Formula & Space group & Case & Theory & Remark & Result \\
\hline
Hf$_6$NiTe$_2$ & P31m & Ni$_{\mathrm{Hf}}^{×}$ (14-fold site), periodic cell with 27 atoms & DFT-HSE06 & - & DOS near E$_F$ (about ±0.4 eV) 0.447 states/eV per atom \\
Pd$_3$Se$_8$ & R$\bar{3}$ & Cu$_{\mathrm{Pd}}$, 1/9 substitution & DFT-r2SCAN & - & a-axis length 8.830 angstrom; c-axis lattice parameter 10.41 angstrom; doped-site bond distance d$_{avg}$, averaged over the 6 nearest neighbours 2.591 angstrom; volume change per atom -0.584 % \\
MgLaPdAg & R3m & (11-20) surface, 4.6 Å film & r2SCAN+rVV10 & doubtful: it includes the strain energy of another functional's geometry & surface energy γ 1.09 J/m2 \\
Co3N & P6322 & P substituting for N, 1 in 6 & DFT (LDA) & - & DOS near E$_F$ (about ±0.4 eV) 1.319 states/eV per atom; spin polarisation near the Fermi level -34.49 %; net spin magnetisation per cell 12.33 Bohr magnetons; highest spin moment of any atom 0.761 Bohr magnetons \\
Pt$_3$AuZn$_4$ & P4/mmm & - & DFT-r2SCAN & - & DOS near E$_F$ (about ±0.2 eV) 0.227 states/eV per atom \\
Mg$_4$Zn$_3$ & P6$_3$/m & - & DFT-PBEsol & - & DOS near E$_F$ (about ±0.4 eV) 0.315 states/eV per atom \\
Ag2O3 & Fdd2 & - & DFT-HSE06 & - & calculated widest band gap in the vicinity of the Fermi level 1.801 eV; calculated E$_{LUMO}$ − E$_{HOMO}$ 1.801 eV \\
TaWMo & I4mm & (100) surface, 12.7 Å film & HISS+SOC & - & calculated band gap 0.00 eV \\